Computed values

We ran HSE06 on (V_O + F) near the interface of amorphous SiO2 with overlying monoclinic HfO2(001) (z = 1.5 Å into m-HfO2, with z = 0 at interface 1) (remark: one site in one model; not checked against measurements) and found that its binding energy (positive if bound) relative to interstitial F 3.4 Å into the monoclinic HfO2 (Fermi level at the CBM of monoclinic HfO2) is 1.82 eV.